Relaxed structures from a DFT study of B2H6 adsorbed on chlorinated monoclinic HfO2(-111), with 2.3 terminal Cl and 6.9 bridging Cl per nm²

They can include metastable forms and reference structures, such as a clean host or a free molecule. Learned potentials proposed many of the starting structures, and made any amorphous part.

A slab (B2Cl24H6Hf36O60), relaxed in r2SCAN+rVV10 with the first 42 atoms held:
128
Lattice="11.8704 0 0 -4.9449 11.0328 0 0 0 32" pbc="T T F"
Cl 4.511 2.11 5
Cl -1.092 5.788 5.001
Cl 5.171 9.465 5
Cl -0.351 2.509 5.469
Cl 5.913 6.187 5.468
Cl 0.31 9.863 5.469
Cl 7.944 3.608 5.684
Cl 2.34 7.286 5.684
Cl -3.265 10.963 5.684
Cl 7.888 0.628 5.99
Cl 2.283 4.305 5.99
Cl -3.322 7.982 5.99
O 10.39 0.469 7.192
Hf 9.594 2.335 7.177
O 4.785 4.146 7.191
Hf 3.989 6.012 7.177
O -0.821 7.824 7.192
Hf -1.616 9.69 7.177
Hf 3.752 2.41 7.281
Hf -1.853 6.087 7.281
Hf 4.412 9.765 7.281
O 4.139 0.48 7.472
O -1.466 4.158 7.473
O 4.799 7.835 7.473
Hf 6.124 0.074 7.667
Hf 0.519 3.752 7.667
Hf 6.784 7.429 7.666
O 1.78 2.051 7.759
O 8.045 5.729 7.76
O 2.44 9.406 7.759
Hf 0.452 0.42 7.875
Hf 6.717 4.098 7.874
Hf 1.112 7.775 7.874
O 5.896 2.092 8.122
O 0.29 5.77 8.122
O 6.556 9.447 8.122
O -0.585 2.196 8.509
O 5.681 5.873 8.509
O 0.076 9.551 8.509
O 8.383 2.891 8.671
O 2.777 6.569 8.671
O -2.828 10.246 8.671
O 3.759 2.921 9.388
O -1.846 6.599 9.389
O 4.42 10.276 9.389
O 6.624 0.19 9.748
O 1.019 3.868 9.748
O 7.284 7.545 9.748
O 0.229 0.289 9.986
O 6.495 3.967 9.985
O 0.89 7.644 9.986
Hf 5.438 2.033 10.284
Hf -0.167 5.71 10.284
Hf 6.099 9.387 10.284
O 4.192 0.409 10.451
O -1.413 4.087 10.452
O 4.852 7.765 10.452
Hf -0.273 2.315 10.622
Hf 5.993 5.993 10.623
Hf 0.387 9.67 10.622
Hf 8.528 3.477 10.667
Hf 2.922 7.154 10.668
Hf -2.683 10.832 10.668
O 9.672 1.691 10.829
O 4.067 5.369 10.828
O -1.538 9.047 10.828
Hf 8.428 0.061 10.981
Hf 2.824 3.74 10.982
Hf -2.781 7.417 10.982
O 1.755 1.819 11.296
O 8.02 5.497 11.296
O 2.415 9.175 11.295
O 7.238 1.908 11.517
O 1.633 5.586 11.518
O -3.973 9.263 11.518
O 4.497 2.845 11.883
O -1.108 6.522 11.883
O 5.157 10.199 11.885
O -0.123 2.903 12.642
O 6.143 6.583 12.643
O 0.538 10.259 12.641
O 8.844 3.584 12.751
O 3.239 7.263 12.751
O -2.367 10.939 12.751
O 7.975 0.001 13.145
O 2.369 3.678 13.145
O -3.236 7.356 13.147
Hf 1.547 1.677 13.412
Hf 7.812 5.356 13.412
Hf 2.207 9.032 13.412
O 0.207 0.057 13.508
O 6.474 3.737 13.508
O 0.868 7.412 13.509
Hf 7.73 2.023 13.57
Hf 2.127 5.699 13.574
Hf -3.479 9.377 13.573
O 9.715 1.622 13.812
O 4.112 5.3 13.806
O -1.494 8.977 13.808
Hf 4.499 3.369 13.991
Hf -1.105 7.046 13.993
Hf 5.159 10.724 13.988
O 3.465 1.627 14.108
Hf -1.353 3.443 14.135
O -2.141 5.306 14.111
Hf 4.912 7.12 14.137
O 4.124 8.984 14.114
Hf -0.692 10.798 14.136
Cl 5.982 1.474 15.264
Cl 0.378 5.144 15.267
Cl 6.643 8.825 15.27
Cl 0.308 2.165 15.607
Cl 6.576 5.842 15.608
Cl 0.978 9.527 15.603
Cl 8.595 3.265 15.811
Cl 2.985 6.937 15.811
Cl -2.618 10.616 15.811
Cl 3.755 3.663 16.277
Cl -1.828 7.342 16.285
Cl 4.428 11.017 16.289
H 7.495 1.413 18.088
H 6.351 3.112 18.091
H 5.789 0.293 18.258
B 7.047 2.437 18.78
B 6.706 0.724 18.882
H 7.957 2.897 19.392
H 7.381 0.022 19.562
H 6.293 1.742 19.603

A slab (B2Cl24H6Hf36O60), relaxed in r2SCAN+rVV10 with the first 42 atoms held:
128
Lattice="11.8704 0 0 -4.9449 11.0328 0 0 0 32" pbc="T T F"
Cl 4.511 2.11 5
Cl -1.092 5.788 5.001
Cl 5.171 9.465 5
Cl -0.351 2.509 5.469
Cl 5.913 6.187 5.468
Cl 0.31 9.863 5.469
Cl 7.944 3.608 5.684
Cl 2.34 7.286 5.684
Cl -3.265 10.963 5.684
Cl 7.888 0.628 5.99
Cl 2.283 4.305 5.99
Cl -3.322 7.982 5.99
O 10.39 0.469 7.192
Hf 9.594 2.335 7.177
O 4.785 4.146 7.191
Hf 3.989 6.012 7.177
O -0.821 7.824 7.192
Hf -1.616 9.69 7.177
Hf 3.752 2.41 7.281
Hf -1.853 6.087 7.281
Hf 4.412 9.765 7.281
O 4.139 0.48 7.472
O -1.466 4.158 7.473
O 4.799 7.835 7.473
Hf 6.124 0.074 7.667
Hf 0.519 3.752 7.667
Hf 6.784 7.429 7.666
O 1.78 2.051 7.759
O 8.045 5.729 7.76
O 2.44 9.406 7.759
Hf 0.452 0.42 7.875
Hf 6.717 4.098 7.874
Hf 1.112 7.775 7.874
O 5.896 2.092 8.122
O 0.29 5.77 8.122
O 6.556 9.447 8.122
O -0.585 2.196 8.509
O 5.681 5.873 8.509
O 0.076 9.551 8.509
O 8.383 2.891 8.671
O 2.777 6.569 8.671
O -2.828 10.246 8.671
O 3.76 2.921 9.389
O -1.846 6.599 9.388
O 4.42 10.276 9.389
O 6.624 0.19 9.748
O 1.019 3.868 9.747
O 7.284 7.545 9.748
O 0.23 0.289 9.986
O 6.495 3.966 9.986
O 0.89 7.644 9.986
Hf 5.439 2.032 10.284
Hf -0.168 5.71 10.284
Hf 6.098 9.387 10.284
O 4.192 0.409 10.451
O -1.413 4.087 10.452
O 4.851 7.764 10.45
Hf -0.273 2.315 10.623
Hf 5.992 5.993 10.622
Hf 0.388 9.67 10.623
Hf 8.527 3.476 10.667
Hf 2.922 7.155 10.667
Hf -2.683 10.832 10.667
O 9.672 1.691 10.828
O 4.067 5.369 10.829
O -1.538 9.047 10.828
Hf 8.43 0.061 10.983
Hf 2.823 3.739 10.981
Hf -2.781 7.418 10.981
O 1.755 1.82 11.296
O 8.02 5.497 11.294
O 2.415 9.174 11.297
O 7.238 1.907 11.517
O 1.632 5.586 11.516
O -3.972 9.264 11.517
O 4.497 2.843 11.884
O -1.109 6.522 11.883
O 5.157 10.198 11.884
O -0.122 2.905 12.642
O 6.141 6.583 12.641
O 0.537 10.26 12.643
O 8.844 3.584 12.75
O 3.24 7.261 12.751
O -2.366 10.942 12.751
O 7.975 0 13.147
O 2.372 3.679 13.145
O -3.235 7.356 13.145
Hf 1.547 1.677 13.412
Hf 7.814 5.355 13.41
Hf 2.208 9.032 13.413
O 0.208 0.059 13.508
O 6.473 3.735 13.505
O 0.867 7.413 13.507
Hf 7.732 2.021 13.573
Hf 2.126 5.7 13.57
Hf -3.479 9.377 13.572
O 9.717 1.622 13.807
O 4.111 5.3 13.817
O -1.494 8.978 13.808
Hf 4.501 3.369 13.988
Hf -1.106 7.047 13.992
Hf 5.16 10.724 13.995
O 3.463 1.63 14.116
Hf -1.354 3.442 14.137
O -2.14 5.306 14.111
Hf 4.915 7.121 14.138
O 4.125 8.982 14.112
Hf -0.694 10.799 14.137
Cl 5.983 1.471 15.268
Cl 0.38 5.144 15.266
Cl 6.646 8.823 15.267
Cl 0.313 2.167 15.607
Cl 6.587 5.845 15.598
Cl 0.972 9.524 15.606
Cl 8.591 3.259 15.811
Cl 2.975 6.942 15.807
Cl -2.619 10.614 15.811
Cl 3.777 3.661 16.291
Cl -1.828 7.341 16.285
Cl 4.436 11.018 16.285
H 5.455 7.618 17.963
H 4.562 5.792 18.153
H 6.36 4.944 18.625
B 4.802 6.956 18.708
B 5.349 5.343 19.107
H 3.794 7.372 19.179
H 5.574 6.512 19.672
H 4.703 4.679 19.851

A slab (B2Cl24H6Hf36O60), relaxed in r2SCAN+rVV10 with the first 42 atoms held:
128
Lattice="11.8704 0 0 -4.9449 11.0328 0 0 0 32" pbc="T T F"
Cl 4.511 2.11 5
Cl -1.092 5.788 5.001
Cl 5.171 9.465 5
Cl -0.351 2.509 5.469
Cl 5.913 6.187 5.468
Cl 0.31 9.863 5.469
Cl 7.944 3.608 5.684
Cl 2.34 7.286 5.684
Cl -3.265 10.963 5.684
Cl 7.888 0.628 5.99
Cl 2.283 4.305 5.99
Cl -3.322 7.982 5.99
O 10.39 0.469 7.192
Hf 9.594 2.335 7.177
O 4.785 4.146 7.191
Hf 3.989 6.012 7.177
O -0.821 7.824 7.192
Hf -1.616 9.69 7.177
Hf 3.752 2.41 7.281
Hf -1.853 6.087 7.281
Hf 4.412 9.765 7.281
O 4.139 0.48 7.472
O -1.466 4.158 7.473
O 4.799 7.835 7.473
Hf 6.124 0.074 7.667
Hf 0.519 3.752 7.667
Hf 6.784 7.429 7.666
O 1.78 2.051 7.759
O 8.045 5.729 7.76
O 2.44 9.406 7.759
Hf 0.452 0.42 7.875
Hf 6.717 4.098 7.874
Hf 1.112 7.775 7.874
O 5.896 2.092 8.122
O 0.29 5.77 8.122
O 6.556 9.447 8.122
O -0.585 2.196 8.509
O 5.681 5.873 8.509
O 0.076 9.551 8.509
O 8.383 2.891 8.671
O 2.777 6.569 8.671
O -2.828 10.246 8.671
O 3.76 2.921 9.389
O -1.846 6.599 9.389
O 4.42 10.276 9.388
O 6.624 0.19 9.748
O 1.019 3.868 9.747
O 7.284 7.545 9.747
O 0.229 0.289 9.986
O 6.495 3.967 9.985
O 0.89 7.644 9.986
Hf 5.439 2.032 10.283
Hf -0.167 5.711 10.284
Hf 6.099 9.387 10.283
O 4.192 0.409 10.451
O -1.413 4.087 10.45
O 4.851 7.764 10.451
Hf -0.273 2.315 10.623
Hf 5.992 5.993 10.623
Hf 0.387 9.671 10.623
Hf 8.528 3.478 10.666
Hf 2.922 7.154 10.667
Hf -2.683 10.832 10.667
O 9.672 1.692 10.829
O 4.067 5.368 10.829
O -1.538 9.047 10.828
Hf 8.43 0.061 10.981
Hf 2.822 3.739 10.981
Hf -2.781 7.417 10.982
O 1.755 1.82 11.296
O 8.02 5.498 11.295
O 2.414 9.174 11.296
O 7.239 1.909 11.515
O 1.633 5.585 11.518
O -3.972 9.264 11.515
O 4.497 2.841 11.884
O -1.109 6.521 11.884
O 5.157 10.197 11.882
O -0.122 2.906 12.643
O 6.142 6.582 12.643
O 0.536 10.26 12.644
O 8.847 3.588 12.749
O 3.239 7.261 12.751
O -2.365 10.941 12.751
O 7.976 0.001 13.144
O 2.371 3.678 13.145
O -3.235 7.356 13.146
Hf 1.546 1.676 13.413
Hf 7.814 5.356 13.412
Hf 2.206 9.033 13.413
O 0.206 0.058 13.505
O 6.474 3.738 13.503
O 0.868 7.413 13.51
Hf 7.734 2.023 13.568
Hf 2.126 5.699 13.572
Hf -3.479 9.378 13.572
O 9.718 1.623 13.807
O 4.111 5.298 13.813
O -1.494 8.977 13.808
Hf 4.501 3.366 13.984
Hf -1.105 7.047 13.993
Hf 5.159 10.724 13.991
O 3.461 1.628 14.12
Hf -1.353 3.443 14.137
O -2.141 5.307 14.116
Hf 4.911 7.12 14.137
O 4.123 8.983 14.112
Hf -0.695 10.798 14.141
Cl 5.987 1.469 15.252
Cl 0.381 5.144 15.268
Cl 6.642 8.819 15.264
Cl 0.312 2.167 15.607
Cl 6.578 5.842 15.607
Cl 0.978 9.528 15.607
Cl 8.589 3.257 15.809
Cl 2.986 6.938 15.813
Cl -2.634 10.61 15.801
Cl 3.779 3.665 16.29
Cl -1.82 7.345 16.288
Cl 4.443 11.02 16.285
H 4.523 0.45 17.765
H 7.19 1.437 18.198
H 5.32 2.258 18.297
B 4.715 1.164 18.698
B 6.338 1.759 18.962
H 5.72 0.686 19.401
H 3.835 1.462 19.438
H 6.563 2.47 19.887

A slab (B2Cl24H6Hf36O60), relaxed in r2SCAN+rVV10 with the first 42 atoms held:
128
Lattice="11.8704 0 0 -4.9449 11.0328 0 0 0 32" pbc="T T F"
Cl 4.511 2.11 5
Cl -1.092 5.788 5.001
Cl 5.171 9.465 5
Cl -0.351 2.509 5.469
Cl 5.913 6.187 5.468
Cl 0.31 9.863 5.469
Cl 7.944 3.608 5.684
Cl 2.34 7.286 5.684
Cl -3.265 10.963 5.684
Cl 7.888 0.628 5.99
Cl 2.283 4.305 5.99
Cl -3.322 7.982 5.99
O 10.39 0.469 7.192
Hf 9.594 2.335 7.177
O 4.785 4.146 7.191
Hf 3.989 6.012 7.177
O -0.821 7.824 7.192
Hf -1.616 9.69 7.177
Hf 3.752 2.41 7.281
Hf -1.853 6.087 7.281
Hf 4.412 9.765 7.281
O 4.139 0.48 7.472
O -1.466 4.158 7.473
O 4.799 7.835 7.473
Hf 6.124 0.074 7.667
Hf 0.519 3.752 7.667
Hf 6.784 7.429 7.666
O 1.78 2.051 7.759
O 8.045 5.729 7.76
O 2.44 9.406 7.759
Hf 0.452 0.42 7.875
Hf 6.717 4.098 7.874
Hf 1.112 7.775 7.874
O 5.896 2.092 8.122
O 0.29 5.77 8.122
O 6.556 9.447 8.122
O -0.585 2.196 8.509
O 5.681 5.873 8.509
O 0.076 9.551 8.509
O 8.383 2.891 8.671
O 2.777 6.569 8.671
O -2.828 10.246 8.671
O 3.76 2.921 9.389
O -1.846 6.599 9.389
O 4.42 10.276 9.388
O 6.624 0.19 9.748
O 1.019 3.868 9.747
O 7.284 7.545 9.747
O 0.229 0.289 9.986
O 6.495 3.966 9.985
O 0.89 7.644 9.986
Hf 5.439 2.032 10.283
Hf -0.167 5.711 10.284
Hf 6.098 9.387 10.284
O 4.192 0.409 10.45
O -1.413 4.087 10.451
O 4.851 7.764 10.451
Hf -0.273 2.315 10.623
Hf 5.993 5.993 10.622
Hf 0.387 9.671 10.623
Hf 8.528 3.477 10.667
Hf 2.922 7.154 10.667
Hf -2.683 10.832 10.667
O 9.672 1.692 10.829
O 4.067 5.368 10.829
O -1.538 9.047 10.828
Hf 8.43 0.061 10.982
Hf 2.823 3.739 10.98
Hf -2.781 7.417 10.982
O 1.755 1.82 11.296
O 8.02 5.497 11.295
O 2.414 9.175 11.296
O 7.239 1.909 11.516
O 1.633 5.585 11.517
O -3.972 9.264 11.515
O 4.496 2.841 11.884
O -1.108 6.521 11.884
O 5.157 10.198 11.883
O -0.122 2.905 12.643
O 6.142 6.582 12.642
O 0.536 10.261 12.643
O -2.365 10.942 12.75
O 8.846 3.587 12.751
O 3.239 7.261 12.751
O 7.975 0.001 13.145
O 2.371 3.677 13.145
O -3.235 7.356 13.146
Hf 1.547 1.676 13.413
Hf 7.813 5.356 13.412
Hf 2.207 9.033 13.412
O 0.206 0.059 13.504
O 6.474 3.737 13.503
O 0.868 7.412 13.509
Hf 7.732 2.023 13.571
Hf 2.127 5.699 13.572
Hf -3.479 9.378 13.571
O 9.717 1.623 13.808
O 4.112 5.298 13.81
O -1.493 8.978 13.806
Hf 4.501 3.367 13.983
Hf -1.105 7.048 13.992
Hf 5.159 10.724 13.992
O 3.462 1.628 14.122
Hf -1.354 3.443 14.137
O -2.141 5.307 14.115
Hf 4.911 7.121 14.136
O 4.123 8.983 14.111
Hf -0.694 10.798 14.141
Cl 5.985 1.474 15.263
Cl 0.381 5.144 15.268
Cl 6.642 8.82 15.264
Cl 0.313 2.165 15.609
Cl 6.578 5.843 15.606
Cl 0.976 9.527 15.605
Cl 8.591 3.26 15.81
Cl 2.985 6.939 15.81
Cl -2.637 10.607 15.797
Cl 3.774 3.676 16.285
Cl -1.82 7.346 16.288
Cl 4.439 11.02 16.285
H 4.542 0.359 17.768
H 3.176 1.765 18.329
B 4.273 1.119 18.645
H 1.873 0.305 18.896
H 5.076 1.887 19.065
B 2.665 1.079 19.328
H 3.764 0.433 19.645
H 2.394 1.83 20.208
